At the PBE level, monoclinic Ni$_4$In$_3$Al$_3$ (P2/m) (-1.2% [100] uniaxial strain) shows a longest center-to-vertex distance in the Ni coordination polyhedron of 2.815 Å and a mean lateral strain ε$_{lat}$ of 0.332 %.

According to PBEsol, monoclinic Pt$_2$Ni$_2$SiGe$_3$ (Pm) ((001) plane strained biaxially by +2%) has a longest center-to-vertex distance in the Ni coordination polyhedron of 2.978 Å and a strain perpendicular to the (001) plane of -2.312 %.

According to LDA, NiCu4 (C2/m) (+1% biaxial strain in the (100) plane) has a longest center-to-vertex distance in the Ni coordination polyhedron of 2.505 Å and a strain perpendicular to the (100) plane of -0.976 %.

According to PBEsol, δ-Ni$_2$Si (+1% [001] uniaxial strain) has a longest center-to-vertex distance in the Ni coordination polyhedron of 2.689 Å and a mean lateral strain ε$_{lat}$ of -0.353 %.

According to PBEsol, orthorhombic Fe$_4$Co$_3$Ni (Pmm2) ((010) plane strained biaxially by +2%) has a longest center-to-vertex distance in the Ni coordination polyhedron of 2.544 Å and a strain perpendicular to the (010) plane of -1.356 %.

According to PBEsol, orthorhombic Ru$_4$CoNiAl$_6$ (Cmmm) ((001) plane strained biaxially by -1%) has a longest center-to-vertex distance in the Ni coordination polyhedron of 3.022 Å and a strain perpendicular to the (001) plane of 0.947 %.

According to r2SCAN, orthorhombic Ni$_4$B$_3$ (Pnma) ((001) plane strained biaxially by -2%) has a longest center-to-vertex distance in the Ni coordination polyhedron of 2.635 Å and a strain perpendicular to the (001) plane of 2.021 %.

According to PBE, Ni2GeSi (P21/m) (at 6 GPa) has a longest center-to-vertex distance in the Ni coordination polyhedron of 2.813 Å and a relative volume change of -3.656 %.

At the PBEsol level, orthorhombic Ru$_5$Ni$_3$ (Pmm2) shows a longest center-to-vertex distance in the Ni coordination polyhedron of 2.651 Å.

According to PBE, orthorhombic Fe$_6$Co$_5$Ni (Cmmm) ((100) plane strained biaxially by -1%) has a longest center-to-vertex distance in the Ni coordination polyhedron of 2.470 Å and a strain perpendicular to the (100) plane of 1.402 %.

At the r2SCAN level, orthorhombic NiCrO$_4$ (Cmcm) (+0.5% [100] uniaxial strain) shows a longest center-to-vertex distance in the Ni coordination polyhedron of 2.035 Å and a mean lateral strain ε$_{lat}$ of -0.206 %.

At the PBE level, Pt2Ni2GeSi3 (Pm) (+0.8% biaxial strain in the (100) plane) shows a longest center-to-vertex distance in the Ni coordination polyhedron of 3.029 Å and a strain perpendicular to the (100) plane of -0.718 %.

According to PBEsol, orthorhombic Ni$_3$Cu$_3$Sn$_2$ (Pmm2) has a longest center-to-vertex distance in the Ni coordination polyhedron of 2.773 Å.

According to PBE, orthorhombic CrFeNi$_2$ (Pmmm) ((001) plane strained biaxially by -0.8%) has a longest center-to-vertex distance in the Ni coordination polyhedron of 2.524 Å and a strain perpendicular to the (001) plane of 0.435 %.

At the PBEsol level, Ni5Ge3 (C2/c) (+2% uniaxial strain along [001]) shows a longest center-to-vertex distance in the Ni coordination polyhedron of 2.823 Å and a mean lateral strain ε$_{lat}$ of -0.613 %.

According to PBE, monoclinic Ni$_3$Sn$_4$ (C2/m) (+0.5% [010] uniaxial strain) has a longest center-to-vertex distance in the Ni coordination polyhedron of 2.777 Å and a mean lateral strain ε$_{lat}$ of -0.169 %.

At the PBEsol level, orthorhombic Co$_2$PtPd$_2$Ni$_3$ (Pmm2) shows a longest center-to-vertex distance in the Ni coordination polyhedron of 2.666 Å.

According to PBEsol, orthorhombic Ag$_2$Cu$_3$NiSn$_2$ (Amm2) has a longest center-to-vertex distance in the Ni coordination polyhedron of 2.969 Å.

At the rVV10 level, monoclinic NiPS$_3$ (C2/m) ((001) plane strained biaxially by +1.5%) shows a longest center-to-vertex distance in the Ni coordination polyhedron of 2.486 Å and a strain perpendicular to the (001) plane of -0.694 %.

At the PBE level, orthorhombic CoNi$_4$Si$_{10}$ (Immm) shows a longest center-to-vertex distance in the Ni coordination polyhedron of 2.368 Å.

At the PBEsol level, monoclinic PdNi$_5$Al$_6$ (C2/m) ((010) plane strained biaxially by -0.75%) shows a longest center-to-vertex distance in the Ni coordination polyhedron of 2.528 Å and a strain perpendicular to the (010) plane of 1.130 %.

At the LDA level, monoclinic Fe$_7$Ni (C2/m) ((001) plane strained biaxially by +2%) shows a longest center-to-vertex distance in the Ni coordination polyhedron of 2.443 Å and a strain perpendicular to the (001) plane of -1.150 %.

According to PBEsol, monoclinic CoNi$_7$SiGe$_7$ (Cm) ((100) plane strained biaxially by +1.5%) has a longest center-to-vertex distance in the Ni coordination polyhedron of 2.887 Å and a strain perpendicular to the (100) plane of -1.633 %.

According to PBE, rock-salt NiO ((001) plane strained biaxially by +2.4%) (remark: not the ground state) has a longest center-to-vertex distance in the Ni coordination polyhedron of 2.153 Å.